In<sub>2</sub>SSe<sub>2</sub> quintuple layer of α-In<sub>2</sub>Se<sub>3</sub> type (Se-In-Se-In-S from the top) (AbCaB structure with sixfold metals and centred central anion on the polar form's lattice, measured from the polar form whose fourfold metal lies below) was studied in DFT-LDA (remark: not checked against measurements), where its relative energy with respect to the polar structure equals -19.19 meV per 5-atom cell. Within r2SCAN+rVV10, an α-In<sub>2</sub>Se<sub>3</sub>-structured Al<sub>2</sub>O<sub>3</sub> single layer (second-lowest form kept from a search in a 3×1 cell, on the polar form's lattice, space group P1) (remark: not checked against measurements; only roughly relaxed, and may have returned to the polar or another known form) is found to have a relative energy with respect to the polar structure of -25.00 meV per 5-atom cell, a size of the electrostatic potential jump across it of 0.04 V and a thickness between the outermost atomic planes of 4.18 angstrom. Within r2SCAN meta-GGA, an α-In2Se3-type monolayer of Al2Se2Te (Se-Al-Se-Al-Te from the bottom) (the polar form is the one with its fourfold metal below, in a form with sixfold metals and the middle anion centred (AbCaB), on its own relaxed lattice) (remark: not checked against measurements) is found to have a relative energy with respect to the polar structure of 436.55 meV per 5-atom cell. Within GGA-PBEsol, an α-In2Se3-type monolayer of GaInSeTe2 (Te-Ga-Se-In-Te from the bottom) (the polar form is the one with its fourfold metal below, in the reversed form with its fourfold metal above, on the polar form's lattice) (remark: not checked against measurements; the gap closes away from the polar form, so it's sensitive to the k-mesh) is found to have a relative energy with respect to the polar structure of 438.40 meV per 5-atom cell.